Simulation summary

the reaction AlCpCl* → Al(Cp)* + Cl* on Al/Cu-terminated η2-CuAl(001) (axes b < c < a) was studied in r²SCAN+rVV10//rev-vdW-DF2 (remark: this method puts whole depositions too far uphill), where its surface reaction energy ΔE, each adsorbate in its own cell equals 0.31 eV.

Within rev-vdW-DF2//r²SCAN+rVV10, the reaction CH2* → CH* + H* (decomposition of an adsorbed fragment; the group's H moves to a surface Ge atom that is three or more bonds from its site) bridging neighbouring atoms of two dimers in one row (Ge and Ge) on otherwise adsorbate-free Si(001)(2×1) whose topmost atomic layer is Ge (2.36 nm² cell) (remark: not checked against measurements; the surface rearranged as it relaxed) is found to have a reaction energy (to the product, at the best site found) of 0.29 eV.

Within RPBE//rev-vdW-DF2, Ru(CH3CH(CH2)CH3)Cl(CO)3* ⟶ Ru(CH3C(CH2)CH3)Cl(CO)3* + H* on the (110) surface of RuAl terminated by Al and Ru (remark: this method puts whole depositions too far uphill; a ligand is bound by another atom than usual) is found to have a surface reaction energy ΔE, each adsorbate in its own cell of -0.32 eV.

Within optB88-vdW//rev-vdW-DF2, the reaction CH3OH* → CH3O* + H* on Si-terminated ZrSi2(021) (axes c < a < b) (remark: not checked against measurements) is found to have a surface reaction energy ΔE, each adsorbate in its own cell of -1.51 eV.